First-principles data

| formula | symmetry | method | E_form [eV atom⁻¹] |
|---|---|---|---|
| MgCd2SSe2 | Cmc21 | HSE06 | -1.0 |
| Ni2Co3RuSi4 | #10 | PBEsol | -0.5 |